MgZn₅S₅Te (space group P3m1, No. 156), S_{Te}⁰ defect, 48-atom supercell, referenced to the pure elements by TM (remark: doubtful: it includes the strain energy of another functional's geometry) -> formation enthalpy -1.11 eV
KCuS (space group Pnma), I substituting for S, 1 in 8 by r2SCAN+D3(BJ)-ATM -> computed widest gap in the density of states around EF 0.941 eV, computed HOMO-LUMO gap 0.327 eV
Ga₃Al₂N₂P₃ (space group I-4m2, No. 119) by B3LYP -> computed widest gap in the density of states around EF 1.298 eV, computed HOMO-LUMO gap 1.298 eV
zinc telluride (space group F-43m, No. 216), Sn_{Te} defect, 1-in-16 replacement by DFT (LDA) (remark: doubtful) -> total spin magnetic moment of the cell 0.001 μB, highest spin moment of any atom 0.000 μB
SrZn₂InGa(0 1 0) surface (space group Imm2, No. 44), 8.7 Å thin film by DFT-PBEsol -> surface energy γ 0.91 J m⁻²
Cu₅Ge (space group C2/m, No. 12) by DFT-PBEsol -> electronic density of states near the Fermi level (within about 0.4 eV) 0.307 states/eV per atom
Pd₃In (space group Pm-3m, No. 221), Sb_{Pd} defect, 1-in-24 replacement by DFT-r2SCAN -> average distance from the dopant site to its 12 nearest neighbors 2.865 Å, volume change per atom 1.360 %
Y₃NiLi₂Al₃ (space group P-62m, No. 189) by DFT-r2SCAN -> electronic density of states near the Fermi level (within about 0.4 eV) 0.747 states/eV per atom
Y₂NiF₈(1 1 0) surface (space group C2/m, No. 12), 5.5 Å thin film by r2SCAN+rVV10 -> highest spin moment of any atom 1.746 μB
Fe₅Al₂(0001) surface (space group R-3m, No. 166), 11.6 Å thin film by DFT-PBEsol -> surface energy γ 2.76 J m⁻²
HgZn₂S₂Se(11-20) surface (space group P3m1, No. 156), 9.9 Å thin film by DFT-PBEsol -> ionisation energy 5.72 eV
K2Zn3O4 (space group C2/c), neutral O vacancy (site 1 of 2), 36-atom cell, from the pure elements by DFT (LDA) (remark: doubtful: it includes the strain energy of another functional's geometry) -> formation enthalpy 4.15 eV
Zr2Ni2GeSb (space group I-42d) by SevenNet-l3i5 (machine-learned potential) -> frequency of the lowest Γ-point optical mode (negative values denote imaginary frequencies) 75.01 cm^-1
Sb₄TeSe₃Br₄ (space group P3m1, No. 156) by SCAN+rVV10 -> cell volume per atom 30.8 A^3/atom
Ba₂Au₂Sn(1 0 0) surface (space group Immm, No. 71), 9.5 Å thin film by DFT-r2SCAN -> workfunction 2.71 eV
CsBC₂F₈(0 1 0) surface (space group P2₁/m, No. 11), 11.3 Å thin film by PET-MAD-S 1.6 (machine-learned potential) -> surface energy γ 0.12 J m⁻²
YScRhPt(1 1 0) surface (space group P4mm, No. 99), 11.7 Å thin film by HSE12s -> computed band gap 0.00 eV
LaNi₃Zn₂, film, in (110) orientation,, ~12 Å thick, indexed on the ordered crystal's axes, outermost Ni replaced by Co by HSE12 -> magnetization M 0.19 Bohr magnetons per atom
Sc₅TeSe₅ (space group P-1, No. 2), V_{Se}⁰ defect (site 2 of 3), 33-atom supercell by OFR2 -> electronic density of states near the Fermi level (within about 0.4 eV) 0.495 states/eV per atom
W₉Sn₂Pt₁₆ (space group Immm, No. 71), two solute atoms near each other by DFT-r2SCAN (remark: doubtful) -> E_int of the pair (< 0 for attraction) -0.238 eV
CuAu-ordered copper indium sulfide (space group P-4m2, No. 115), Hf_{In} defect, 1-in-8 replacement by DFT-r2SCAN -> unit-cell edge length a 3.966 Å, unit-cell parameter c 5.423 Å, average distance from the dopant site to its 4 nearest neighbors 2.423 Å, volume change per atom 0.508 %
SnSi₄Ge₅ (space group R3m, No. 160), Al_{Si} defect (site 1 of 4), 1-in-16 replacement by DFT-PBEsol -> electronic density of states near the Fermi level (within about 0.4 eV) 0.091 states/eV per atom
Cd7Se6Te (space group R3m), neutral Se vacancy (site 1 of 6), 42-atom cell, from the pure elements by r2SCAN+SOC (remark: doubtful: it includes the strain energy of another functional's geometry) -> formation enthalpy 2.98 eV
IrAl₃ (space group P4₂/mnm, No. 136), Pt_{Ir} defect, 1-in-8 replacement by vdW-DF2 -> substitution energy 0.62 eV
CsMg₂Zn₂As₃ (space group Pmmm, No. 47), Asᵢ⁰ defect, 32-atom supercell, referenced to the pure elements by DFT-PBEsol -> formation enthalpy 1.57 eV
gamma-Nb4N3 (space group I4/mmm), Mg substituting for Nb (4-fold site), 1 in 20 by DFT-HSE06 -> substitution energy 1.34 eV
In2NP (space group Cm), neutral In vacancy (site 1 of 6), 36-atom cell by mBEEF -> computed HOMO-LUMO gap 0.000 eV
nickel pyrovanadate (space group C2/m, No. 12) by DFT-r2SCAN -> magnetization M 0.36 Bohr magnetons per atom
ScAu₈Ag₂, film, in (100) orientation,, film thickness ~14 Å, plane indexed on the ordered lattice by DFT-PBEsol -> unit-cell edge length a 4.066 Å, cell length b 6.477 Å, mean nearest-neighbor separation 2.809 Å, vertical distance between the top and bottom atoms 13.17 Å
Ga₂Al₃PAs₄ (space group Imm2, No. 44) by DFT-PBEsol -> enthalpy of formation -0.40 eV atom⁻¹
BaNi₂Si, film, in (100) orientation,, ~10 Å thick, outermost Ba replaced by Sr by DFT-PBEsol -> workfunction 3.32 eV
CaAgSb(0 1 0) surface (space group Pnma, No. 62), 9.1 Å thin film by DFT-PBEsol -> surface energy γ 0.83 J m⁻²